First-principles data

1. monoclinic Pt2 S7 Sn2 Te1 (Cm, No. 8), neutral S vacancy defect (VS) (site 1 of 5), 24-atom cell: HSE06 computed widest band gap in the vicinity of the Fermi level 0.955 eV, computed E_gap (HOMO-LUMO) 0.955 eV
2. Zr5Ti3N8 (P2/m), neutral Ti vacancy (site 3 of 3), 32-atom cell, from the pure elements: r²SCAN formation energy E_f 3.3 eV
3. Pd6CuAs (C2/m), Zn substituting for Cu, 1 in 4: r2SCAN+SOC (remark: doubtful: it includes the strain energy of another functional's geometry) energy of substitution -0.7 eV
4. NbWGeSi3 (P4mm), neutral N interstitial, 24-atom cell: GGA-PBEsol average DOS within approximately ±0.4 eV of the Fermi level 0.334 states/eV per atom
5. FrMnBr3 (P63/mmc): r²SCAN (remark: not the ground state) G_Hill 7.02 GPa, Young's modulus E in the Hill approximation 18.17 GPa, elastic constant C11 25.79 GPa, elastic constant C12 9.12 GPa, elastic constant C13 5.45 GPa, elastic constant C33 42.14 GPa
6. Ta2Nb2Ru (I4/mmm): AM05 (remark: doubtful: it includes the strain energy of another functional's geometry) ΔH_f -0.2 eV/atom
7. hexagonal C1 Co3 Cu1 La1 (P6/mmm, No. 191), B replacing C (BC), 1 in 6: LDA (remark: doubtful: it includes the strain energy of another functional's geometry) energy of substitution -0.4 eV
8. monoclinic Ca1 Cl1 In1 O2 (C2/m, No. 12), neutral O vacancy defect (VO) (next to 1 Ca and 3 In), 30-atom cell: optB86b-vdW computed widest band gap in the vicinity of the Fermi level 1.774 eV, computed E_gap (HOMO-LUMO) 1.774 eV
9. rhombohedral Br2 Ca1 Hg1(11-20) surface (R-3m, No. 166), 6.2 Å film: HISS computed E_g 4.2 eV
10. NbRh2Al3, (110) film, about 8 Å thick (on the ordered crystal's own axes): r²SCAN average DOS within approximately ±0.2 eV of the Fermi level 0.609 states/eV per atom
11. La4Sn3PbO4 (I4mm): TM ΔH_f -2.3 eV/atom
12. Ge4SeTe3 (Cm), neutral Te vacancy (site 2 of 2), 24-atom cell, from the pure elements: HSE06 (remark: doubtful: it includes the strain energy of another functional's geometry) formation energy E_f 1.9 eV